DFT-r2SCAN run on SrHg2In2 (space group I4/mmm), (112) surface plane finished: surface energy γ = 0.50 J/m2
DFT-r2SCAN run on ordered Hf0.5Zr2.5Si2 (space group P4/m), (100) surface plane finished: surface energy γ = 2.14 J/m2
r2SCAN+rVV10 run on CsI2F (space group P4/mmm), (111) surface plane finished: surface energy γ = 0.18 J/m2
r2SCAN+rVV10 run on Zn3BeTe4 (space group I-42m), (110) surface finished: surface energy γ = 0.47 J/m2
DFT-PBEsol run on AlHf4N3 (space group P63/mmc), (10-13) surface finished: surface energy γ = 2.28 J/m2
DFT-r2SCAN run on Sc5SiS4 (space group I4/m), (310) surface finished: surface energy γ = 0.70 J/m2
DFT-r2SCAN run on Zr3InC2 MAX phase, (0001) surface plane finished: surface energy γ = 1.72 J/m2
DFT-r2SCAN run on Ta2Nb3Mo2 (space group R-3m), (10-17) surface plane finished: surface energy γ = 2.60 J/m2
DFT-r2SCAN run on Rb2DyP5O15 (space group Cc), (110) surface plane finished: surface energy γ = 0.65 J/m2
r2SCAN+D4 run on silicon monotelluride (space group Cmc21), (010) surface plane finished: surface energy γ = 0.13 J/m2
DFT-r2SCAN run on ordered Ga0.25Al0.75As (space group P-43m), (331) surface plane (remark: may be polar) finished: surface energy γ = 1.04 J/m2
DFT-r2SCAN run on AlZr3N2 (space group P63/mmc), (10-10) surface finished: surface energy γ = 1.65 J/m2
DFT-r2SCAN run on Ca3Zr2O7 (space group I4/mmm), (110) surface (remark: perhaps lowered by a distortion) finished: surface energy γ = 2.83 J/m2
DFT-r2SCAN run on Ti3GeO8 (space group C222), (101) surface plane finished: surface energy γ = 0.79 J/m2
DFT-r2SCAN run on tetragonal Mo5Si3 (space group I4/mcm), (001) surface finished: surface energy γ = 2.42 J/m2
DFT-r2SCAN run on Mg2IrSn (space group P63/mmc), (0001) surface plane finished: surface energy γ = 0.95 J/m2
DFT-r2SCAN run on C40 niobium disilicide (space group P6222), (10-11) surface plane finished: surface energy γ = 1.94 J/m2
DFT-r2SCAN run on Ru2Ge3 (space group P-4c2), (103) surface (remark: may be polar) finished: surface energy γ = 1.82 J/m2
DFT-r2SCAN run on lutetium oxide hydroxide (space group P21/m), (001) surface plane finished: surface energy γ = 0.40 J/m2
DFT-r2SCAN run on MnFeCo6 (space group Amm2), (100) surface plane finished: surface energy γ = 2.44 J/m2
DFT-r2SCAN run on tantalum digermanide (space group P6222), (10-11) surface plane finished: surface energy γ = 1.44 J/m2
DFT-r2SCAN run on Cu5Ge (space group R32), (0001) surface plane finished: surface energy γ = 1.24 J/m2
DFT-r2SCAN run on Pd13Ge2 (space group P-1), (-211) surface plane finished: surface energy γ = 1.50 J/m2
DFT-r2SCAN run on Y3Rh4Hg (space group R-3m), (11-23) surface plane finished: surface energy γ = 1.48 J/m2
r2SCAN+rVV10 run on Na13Cd2 (space group P-1), (-211) surface plane finished: surface energy γ = 0.30 J/m2
DFT-r2SCAN run on bismuth tungsten oxide (space group Pca21), (111) surface plane finished: surface energy γ = 0.67 J/m2
DFT-r2SCAN run on RbLa2Ti2NbO10 (space group P4mm), (110) surface finished: surface energy γ = 1.17 J/m2
DFT-r2SCAN run on Pd8Sn2Ge (space group P4/mmm), (001) surface plane finished: surface energy γ = 1.47 J/m2
DFT-r2SCAN run on La3GaO6 (space group Cmc21), (201) surface plane finished: surface energy γ = 1.10 J/m2
r2SCAN+U run on Zn3MnS4 (space group I-42m), (110) surface plane finished: surface energy γ = 0.57 J/m2
DFT-r2SCAN run on Hf3SiO8 (space group P-43m), (110) surface plane finished: surface energy γ = 1.81 J/m2
DFT-r2SCAN run on Cu2HgSiS4 (space group Pmn21), (010) surface finished: surface energy γ = 0.22 J/m2